First-principles data

Within transition-state theory on r²SCAN+rVV10, the reaction MoO2Cl2 → MoO2Cl* + Cl* at a full inhibitor layer of benzaldehyde (bound by benzaldehyde → benzaldehyde*; 2.2 per nm²) on clean TiN(100) (1.78 nm² cell, gas at 10 Pa) (remark: not checked against measurements; from a constrained structure, not a true saddle; its electronic state is in doubt; other bonds change too; the inhibitors move aside, over an unknown barrier; with estimated vibrations) is found to have a log10 of the net rate per site in s⁻¹, ignoring competing reactions (250 °C) of 4.2, a log10 of the net rate per site in s⁻¹, ignoring competing reactions (400 °C) of 4.2 and a log10 of the net rate per site in s⁻¹, ignoring competing reactions (550 °C) of 4.1.
The reaction MoO2Cl2 → MoO2Cl* + Cl* at a full inhibitor layer of butanethiol (bound by BuSH + OH* → C4H9S* + H2O; 3.8 per nm²) on hydroxylated monoclinic HfO2(-111), with 2.3 terminal OH and 2.3 bridging OH per nm² (1.31 nm² cell, gas at 10 Pa) was studied in transition-state theory on ωB97M-V//r²SCAN+rVV10 (remark: not checked against measurements; from a constrained structure, not a true saddle; the top may be a constrained point on the way into the layer; the top of the way in, as none of the reaction's own was located; with estimated vibrations), where its log10 of the rate constant of the reaction from the adsorbed state in s⁻¹ (400 °C) equals 6.5.
Within ωB97M-V//r²SCAN+rVV10, the reaction O-H* + Mn(EtCp)2 → O-Mn(EtCp)* + EtCpH (Mn(EtCp)2 = bis(ethylcyclopentadienyl)manganese) on methylated amorphous SiO2 (a model of SiOCH), with 2.8 Si-CH3 and 1.4 OH per nm² (1.45 nm² cell) (remark: not checked against measurements; one patch of a glass that a learned potential made; the slab may have a lower form) is found to have a desorption energy of the gaseous product of 1.01 eV.
Bis(cyclopentadienyl)dimethylhafnium adsorbed on a full inhibitor layer of acetylacetone (enol) (bound by Hacac → C5H7O2* + ½ H2; 2.5 per nm²), less one molecule per cell, on clean Ru(0001) surface (1.57 nm² cell) was studied in transition-state theory on optB88-vdW//r²SCAN+rVV10 (remark: not checked against measurements; with estimated vibrations), where its Arrhenius activation energy of molecular desorption (250 °C) equals 1.32 eV, its log10 of the rate constant of molecular desorption in s⁻¹ (150 °C) equals 4.6, its log10 of the rate constant of molecular desorption in s⁻¹ (250 °C) equals 7.6 and its log10 of the rate constant of molecular desorption in s⁻¹ (350 °C) equals 9.7.
Within transition-state theory on r²SCAN+rVV10, HfCl4 adsorbed on a full inhibitor layer of butanethiol (bound by BuSH → C4H9S* + ½ H2; 5.3 per nm²), less one molecule per cell, on W(110) with a (2×1) overlayer of 0.5 ML O in threefold hollow sites (1.70 nm² cell, gas at 10 Pa) (remark: not checked against measurements; the adsorbed precursor has a lower state, perhaps behind a barrier; the reference layer relaxed to a lower form; with estimated vibrations) is found to have a log10 of the equilibrium fractional coverage by the intact molecule, ignoring reactions (250 °C) of -8.5.
Within rev-vdW-DF2//r²SCAN+rVV10, the reaction Ru(acac)2(CO)2 → C12H13O6Ru* + H* (by C-H scission; Ru(acac)2(CO)2 = bis(acetylacetonato)dicarbonylruthenium) on clean Cu(111) surface (1.48 nm² cell) (remark: r2SCAN+rVV10 missed its lab check on barriers; the adsorbed molecule has a nearly broken bond) is found to have an activation barrier (from the adsorbed state) of 1.61 eV.